First-principles data

* gas-phase ion-pair formation e⁻ + SiH3CH2SiH2Me → SiH2Me⁻ + CH2SiH3⁺ (rearranged) + e⁻, parent molecule: 1,3-disilabutane: ωB97M-V//ωB97X-D3(BJ) (remark: not checked against measurements) thermochemical threshold energy at 0 K 9.53 eV
* the gas-phase dissociative ionization e⁻ + WSCl4 → WSCl3⁺ + Cl + 2 e⁻: PBE0-D3(BJ)//ωB97X-D3(BJ) (remark: not checked against measurements) thermochemical threshold energy at 0 K 10.62 eV
* the gas-phase dissociative electron attachment e⁻ + GaCl(OH)2 → Ga(OH)2⁻ + Cl: r2SCAN-D4//ωB97X-D3(BJ) (remark: not checked against measurements) thermochemical threshold energy at 0 K 2.27 eV
* e + BH(OH2) → H + B(OH2)+ + 2e (dissociative ionization, gas phase): r2SCAN-D4//ωB97X-D3(BJ) (remark: not checked against measurements; a structure keeps a stray imaginary mode; the neutral has a lower form) thermochemical threshold energy at 0 K 9.95 eV
* gas-phase dissociative ionization e⁻ + TaCl4(NEt2) → TaCl4 + NEt2⁺ (rearranged) + 2 e⁻: B2GP-PLYP-D3(BJ)//ωB97X-D3(BJ) (remark: not checked against measurements) thermochemical threshold energy at 0 K 8.63 eV
* dissociative ionization of gaseous PtO(OH) by electron impact to give PtO + OH⁺ + 2 e⁻: r2SCAN-D4//ωB97X-D3(BJ) (remark: not checked against measurements) thermochemical threshold energy at 0 K 16.53 eV
* gas-phase dissociative ionization e⁻ + B(SiMe3)Cl2 → BCl2⁺ + SiMe3 + 2 e⁻: r2SCAN-D4//ωB97X-D3(BJ) (remark: not checked against measurements) thermochemical threshold energy at 0 K 10.99 eV
* e + SiHBrI → H + SiBrI+ + 2e (dissociative ionization, gas phase): ωB97M-V//ωB97X-D3(BJ) (remark: not checked against measurements) thermochemical threshold energy at 0 K 10.94 eV
* the gas-phase ion-pair formation e⁻ + ZnCl2(NMe3) → ZnCl(NMe3)⁺ + Cl⁻ + e⁻: PBE0-D3(BJ)//ωB97X-D3(BJ) (remark: not checked against measurements) thermochemical threshold energy at 0 K 6.86 eV
* gas-phase dissociative ionization e⁻ + WF5(NHtBu) → WF5⁺ + NHtBu + 2 e⁻: r2SCAN-D4//ωB97X-D3(BJ) (remark: not checked against measurements) thermochemical threshold energy at 0 K 12.12 eV
* dissociative electron capture by gaseous RuOF2 to give RuOF⁻ and atomic fluorine: r2SCAN-D4//ωB97X-D3(BJ) (remark: not checked against measurements; a ground state's spin is unsure) thermochemical threshold energy at 0 K 2.39 eV
* gas-phase dissociative ionization e⁻ + HfCl2(OtBu) → HfCl2 + OtBu⁺ (rearranged) + 2 e⁻: r2SCAN-D4//ωB97X-D3(BJ) (remark: not checked against measurements) thermochemical threshold energy at 0 K 11.40 eV
* dissociative electron capture by gaseous SiHBrI2 to give SiBrI2⁻ and atomic hydrogen: PBE0-D3(BJ)//ωB97X-D3(BJ) (remark: not checked against measurements) thermochemical threshold energy at 0 K 0.30 eV
* electron-impact cracking of Mo(CO)3(PH3) gas to Mo(CO)3⁺ + PH3 + 2e⁻: ωB97M-V//ωB97X-D3(BJ) (remark: not checked against measurements; far from the other functionals) thermochemical threshold energy at 0 K 8.93 eV
* dissociative electron capture by gaseous CF3Cl to give CF3⁻ and atomic chlorine: CCSD(T)//ωB97X-D3(BJ) (remark: not checked against measurements) thermochemical threshold energy at 0 K 1.91 eV
* MnI2 + I⁻ channel of DEA to gaseous MnI3: ωB97M-V//ωB97X-D3(BJ) (remark: not checked against measurements; spin-contaminated) thermochemical threshold energy at 0 K -2.20 eV